Simulation summary

PBEsol predicts that LiCoAl2 [Fm-3m] has an average volume per atom of 12.2 Å^3/atom. r2SCAN predicts that Mg2B3C [P-6m2] has a solar-weighted absorptance of a planar surface of 40 %, a quasi-static Q_LSPR (−ε_1/ε_2) at 633 nm of 1.00, a reflectivity at 633 nm of 58 %, a light transmittance τ_v of a layer of thickness 10 nm under daylight illumination of 64 % and an absolute reflectance anisotropy between polarizations at 633 nm of 13 points. r2SCAN predicts that TiTc5 [P-62m] has a net magnetization of 0.00 Bohr magnetons per atom. r2SCAN gives SrPbO3 (strontium metaplumbate) [R3c] a net magnetization of 0.00 Bohr magnetons per atom. r²SCAN+rVV10 predicts that CsSiBr3 [R3m] has a net magnetization of 0.00 Bohr magnetons per atom. r2SCAN gives Rb2Mg(CO3)2 [R-3m] a formation energy from the elements of -2.02 eV per atom. r2SCAN predicts that TaPdAu [Pmmm] has a calculated density of 16.48 g/cm³, an E_compound − E_competing phases of 15 meV atom⁻¹, a cohesive energy of the solid of 5.47 eV per atom and a D(E_F) of 0.43 per eV per atom. r2SCAN gives Sc3TiS4 [Pm-3m] a calculated density of 3.71 g/cm³, a cohesive energy of the solid of 5.53 eV per atom and a D(E_F) of 0.381 per eV per atom. a calculation of effective masses (r²SCAN on HSE06's structure, without spin-orbit coupling) predicts that LiBeSb [P6_3mc] has a mean hole effective mass m_h* of 0.22 m_0, an electron density-of-states effective mass of 1.42 m_0, an electron effective mass in the lightest direction of 0.26 m_0, a m*_e along the heaviest axis of 1.43 m_0, a vertical energy gap from the conduction band edge to the next band up of 1.06 eV and a m*_DOS,h of 0.32 m_0. r2SCAN predicts that Mg5In [R32] has a r2SCAN plasma frequency of 6.43 eV, an electrical resistivity of a square nanowire 8 nm wide at 300 K (r2SCAN) of 18.4 micro-ohm cm, a phonon-limited resistivity at 77 K from the Ziman formula (r2SCAN) of 1.42 micro-ohm cm, a temperature coefficient of the phonon-limited resistivity at 300 K in r2SCAN of 0.36 % per K, a Drude relaxation time at 300 K (r2SCAN) of 14.3 fs and a maximum-to-minimum directional resistivity ratio of 1.40. r2SCAN predicts that NH4In2I3 [P3m1] has a r2SCAN-calculated ε_inf of 5.97. r²SCAN+rVV10 gives NaZn2Bi2 [I4/mmm] a calculated density of 7.26 g/cm³, an E_compound − E_competing phases of 52 meV atom⁻¹, a cohesive energy of the solid of 2.04 eV per atom and a D(E_F) of 0.19 per eV per atom. G0W0 with the Bethe-Salpeter equation (from r²SCAN) gives Cs2Nb3TcO12 [R3m] a theoretical optical band gap (G0W0-BSE) of 2.28 eV, a lowest zero-momentum exciton energy E_X (G0W0/BSE) of 2.28 eV and a theoretical excitonic binding energy entering the optical bandgap of 0.60 eV. Boltzmann equation in PET-MAD, on a structure that the potential relaxed and DFT didn't predicts that Na5LaW4O16 [I4_1/a] (temperature: 300) has a wave-like tunneling fraction of κ_L at 300 K from the Boltzmann transport equation with a machine learning potential of 38 %, a fractional four-phonon scattering rate Γ_4/Γ_tot of heat-carrying phonons at 300 K from the Boltzmann transport equation (BTE) using an ML interatomic potential of 12 %, a thermal-conductivity-weighted median phonon mean free path at 300 K from the BTE with a machine-learning interatomic potential of 15.0 nm, a κ_L along a at 300 K (MLIP, BTE) of 1.01 W/(m K), a phononic thermal conductivity κ_ph parallel to the crystallographic b axis at 300 K from the BTE with a machine learning potential (MLP) of 1.01 W/(m K) and a c-axis phonon thermal conductivity κ_ph at T = 300 K (Boltzmann transport equation, MLFF) of 1.06 W/(m K). PBEsol gives SrRhHgH [P-6m2] an electron-phonon resistivity at 300 K of 9.8 micro-ohm cm. r²SCAN+rVV10 predicts that Cd3Te2Br2 [P-4m2] has a theoretical energy gap of 1.44 eV.